Computed values

FeAlN2 (Pna2_1) by r2SCAN → largest local moment 3.42 μ_B, net magnetization 0.00 T, energy advantage of parallel spin alignment over the best alternative arrangement -492 meV per magnetic atom
ThFe2SiC (Cmcm) by r2SCAN → largest local moment 2.26 μ_B, net magnetization 0.00 T, magnitude of the spin polarisation of the Fermi-level density of states 0.00 %, energy advantage of parallel spin alignment over the best alternative arrangement -151 meV per magnetic atom
PaV44 (I4/mmm) by r2SCAN (remark: the magnetic order is undecided) → largest local moment 0.42 μ_B, net magnetization 0.00 T, magnitude of the spin polarisation of the Fermi-level density of states 1 %
GdMg3Be(BF4)7F4 (P1) by r²SCAN+rVV10 (remark: the magnetic order is undecided) → largest local moment 6.85 μ_B, net magnetization 0.17 T, energy advantage of parallel spin alignment over the best alternative arrangement 0.0 meV per magnetic atom
pseudobrookite-type Ti3O5 by r2SCAN → largest local moment 0.52 μ_B, net magnetization 0.25 T, magnitude of the spin polarisation of the Fermi-level density of states 100 %, energy advantage of parallel spin alignment over the best alternative arrangement 5 meV per magnetic atom
Mn2InN (R-3m) by r2SCAN → largest local moment 3.45 μ_B, net magnetization 0.00 T, magnitude of the spin polarisation of the Fermi-level density of states 0.00 %, energy advantage of parallel spin alignment over the best alternative arrangement -292 meV per magnetic atom
ZnIn14TcO24 (P-1) by r2SCAN (remark: the magnetic order is undecided) → largest local moment 1.78 μ_B, net magnetization 0.07 T, energy advantage of parallel spin alignment over the best alternative arrangement 0.0 meV per magnetic atom
SrNi4B (Imma) by r2SCAN (remark: the magnetic order is undecided) → largest local moment 0.52 μ_B, net magnetization 0.06 T, magnitude of the spin polarisation of the Fermi-level density of states 41 %, energy advantage of parallel spin alignment over the best alternative arrangement 2 meV per magnetic atom